First-principles data

We ran SevenNet-0 (machine-learned potential) on Zr7Mo (P4/mmm) and found that its elastic stiffness constant C$_{44}$ is 0.66 GPa and its Hill-averaged Poisson ratio is 0.476.
We ran GGA-PBEsol on Mg$_2$Fe$_3$Al (No. 166) and found that its elastic stiffness constant C$_{44}$ is 65.45 GPa, its Hill-averaged Poisson ratio is 0.252, its speed of sound (longitudinal, polycrystalline) is 6.236 km/s, its polycrystalline transverse sound velocity is 3.592 km/s and its Debye temperature (elastic) is 491.5 K.
We ran PET-OMat-S (machine-learned potential) on Mn$_4$AgC$_2$As (No. 187) and found that its elastic stiffness constant C$_{44}$ is 48.52 GPa, its Hill-averaged Poisson ratio is 0.348, its speed of sound (longitudinal, polycrystalline) is 5.557 km/s, its polycrystalline transverse sound velocity is 2.685 km/s and its Debye temperature (elastic) is 394.7 K.
When LiVRhTl (F-43m) is calculated with r²SCAN, the elastic stiffness constant C$_{44}$ is 43.81 GPa, the Hill-averaged Poisson ratio is 0.386, the speed of sound (longitudinal, polycrystalline) is 4.284 km/s, the polycrystalline transverse sound velocity is 1.844 km/s and the Debye temperature (elastic) is 250.3 K.
When LiAgAlInS4 (I-4) is calculated with PET-OMat-S (machine-learned potential), the elastic stiffness constant C$_{44}$ is 26.42 GPa, the Hill-averaged Poisson ratio is 0.327, the speed of sound (longitudinal, polycrystalline) is 4.492 km/s, the polycrystalline transverse sound velocity is 2.279 km/s and the Debye temperature (elastic) is 269.6 K.
We ran EAM (force field) on L10 NiPd and found that its elastic stiffness constant C$_{44}$ is 79.20 GPa, its Hill-averaged Poisson ratio is 0.356, its speed of sound (longitudinal, polycrystalline) is 4.601 km/s, its polycrystalline transverse sound velocity is 2.176 km/s and its Debye temperature (elastic) is 309.0 K.
When EuCo$_4$P$_3$ (No. 123) is calculated with SevenNet-0 (machine-learned potential), the elastic stiffness constant C$_{44}$ is 28.82 GPa, the Hill-averaged Poisson ratio is 0.343, the speed of sound (longitudinal, polycrystalline) is 4.795 km/s, the polycrystalline transverse sound velocity is 2.343 km/s and the Debye temperature (elastic) is 322.9 K.
We ran GGA-PBEsol on CuHg2GaTe4 (I-4) and found that its elastic stiffness constant C$_{44}$ is 26.42 GPa, its Hill-averaged Poisson ratio is 0.326, its speed of sound (longitudinal, polycrystalline) is 3.214 km/s, its polycrystalline transverse sound velocity is 1.631 km/s and its Debye temperature (elastic) is 174.4 K.
When Sn6Ge3Si5 (R3m) is calculated with PET-OMAD-S (machine-learned potential), the elastic stiffness constant C$_{44}$ is 24.88 GPa, the Hill-averaged Poisson ratio is 0.293, the empirical Vickers hardness estimate is 4.061 GPa, the speed of sound (longitudinal, polycrystalline) is 4.370 km/s, the polycrystalline transverse sound velocity is 2.366 km/s and the Debye temperature (elastic) is 263.9 K.
When AgCu3Bi3 (I4mm) is calculated with MACE-MPA-0 (machine-learned potential), the elastic stiffness constant C$_{44}$ is 7.26 GPa, the Hill-averaged Poisson ratio is 0.387, the speed of sound (longitudinal, polycrystalline) is 2.431 km/s, the polycrystalline transverse sound velocity is 1.045 km/s and the Debye temperature (elastic) is 126.4 K.
When Cu$_5$Al$_3$ (No. 156) is calculated with r²SCAN, the elastic stiffness constant C$_{44}$ is 49.37 GPa, the Hill-averaged Poisson ratio is 0.339, the speed of sound (longitudinal, polycrystalline) is 5.441 km/s, the polycrystalline transverse sound velocity is 2.686 km/s and the Debye temperature (elastic) is 382.3 K.
We ran GGA-PBEsol on TaW2Mo13 (P4/mmm) and found that its elastic stiffness constant C$_{44}$ is 113.4 GPa, its Hill-averaged Poisson ratio is 0.302, its speed of sound (longitudinal, polycrystalline) is 6.152 km/s, its polycrystalline transverse sound velocity is 3.276 km/s and its Debye temperature (elastic) is 437.3 K.
We ran r²SCAN on Fe11Si5 (Pm-3m) and found that its elastic stiffness constant C$_{44}$ is 151.6 GPa, its maximum spin magnetic moment on a single atom is 2.828 μB, its Hill-averaged Poisson ratio is 0.062, its speed of sound (longitudinal, polycrystalline) is 5.348 km/s, its polycrystalline transverse sound velocity is 3.655 km/s and its Debye temperature (elastic) is 539.7 K.
When TaNb$_2$W$_4$Ru (No. 166) is calculated with MACE-MPA-0 (machine-learned potential), the elastic stiffness constant C$_{44}$ is 101.5 GPa, the Hill-averaged Poisson ratio is 0.344, the speed of sound (longitudinal, polycrystalline) is 5.209 km/s, the polycrystalline transverse sound velocity is 2.538 km/s and the Debye temperature (elastic) is 333.6 K.
We ran SevenNet-l3i5 (machine-learned potential) on zeta-phase Ta$_4$C$_3$ and found that its elastic stiffness constant C$_{44}$ is 118.5 GPa, its Hill-averaged Poisson ratio is 0.317, its speed of sound (longitudinal, polycrystalline) is 5.458 km/s, its polycrystalline transverse sound velocity is 2.828 km/s and its Debye temperature (elastic) is 406.8 K.
When WIr4Ag3 (I4/mmm) is calculated with PET-OMat-S (machine-learned potential), the elastic stiffness constant C$_{44}$ is 88.29 GPa, the Hill-averaged Poisson ratio is 0.321, the speed of sound (longitudinal, polycrystalline) is 4.250 km/s, the polycrystalline transverse sound velocity is 2.183 km/s and the Debye temperature (elastic) is 290.4 K.